Simulation summary

Compound & Space group & Theory & Remark & Calculated energy gap [eV] \\
\hline
PbMnZrO5 & R32 & r2SCAN+U+rVV10 & - & 1.5 \\
CoRu2Y2 & Cmce & DFT (r2SCAN) & - & 0.0 \\
BBe3Si2Zr3 & Fdd2 & DFT (r2SCAN) & - & 0.0 \\
hexagonal-diamond Ge & P63/mmc & HSEsol & - & 0.4 \\
K3Nd2Sb3 & C2/m & hybrid DFT (HSE06) & 4f levels left out & 0.4 \\
FeO4RbSi & C2 & hybrid DFT (HSE06) & - & 3.9 \\
Cu3IrO5 & P2/m & DFT (r2SCAN) & - & 0.0 \\
Ag2S3SnZn & Cm & r2SCAN+rVV10 & - & 0.9 \\
Cu2Mo2Te5 & P21/m & r2SCAN+rVV10 & - & 0.0 \\
La2HfO5 & C2/c & DFT (r2SCAN) & - & 4.0 \\
Au2HfPtSr & Pnma & DFT (r2SCAN) & - & 0.0 \\
CrMnN2 & P4/mmm & DFT (r2SCAN) & - & 0.0 \\
CuMgO3Y & R3m & DFT (r2SCAN) & - & 2.8 \\
H2N2O4Si3 & C2/c & hybrid DFT (HSE06) & - & 6.6 \\
As2O6Pd & P-31m & hybrid DFT (HSE06) & - & 3.5 \\
CuO & P42/mmc & DFT (r2SCAN) & - & 0.4 \\
Gd2O7Ru2 & Fd-3m & hybrid DFT (HSE06) & - & 1.6 \\
AlOsReTa & F-43m & DFT (r2SCAN) & - & 0.0 \\
ordered GeSe0.8S0.2 & Cm & r2SCAN+rVV10 & - & 0.5 \\
GaHgITe2 & Cm & hybrid DFT (HSE06) & - & 1.7 \\
TiAg & P-3m1 & DFT (r2SCAN) & - & 0.0 \\
CoFO2Sr & P21/m & r2SCAN+U & - & 1.9 \\
LaN4Ta4 & I4/m & DFT (r2SCAN) & - & 0.0 \\
Br5P & F-43m & hybrid DFT (HSE06) & - & 2.7 \\
LiRhS2 & P-3m1 & r2SCANh & - & 1.8 \\
BeCl4Li2 & Pmn21 & r2SCAN0 & - & 8.1 \\
Ta3Be16C10 & P4/mmm & DFT (r2SCAN) & - & 0.0 \\
CrGa2O5 & P2/m & r2SCAN+U & - & 0.0 \\
BiNa11O16Sn4 & P2 & DD-r2SCANH with spin-orbit coupling & - & 3.0 \\
B3MgN3Se & P-3 & hybrid DFT (HSE06) & - & 3.9 \\
HgO7Sb2Sr & P4122 & hybrid DFT (HSE06) & - & 1.9 \\
FO2V & Cc & DFT (r2SCAN) & - & 1.8 \\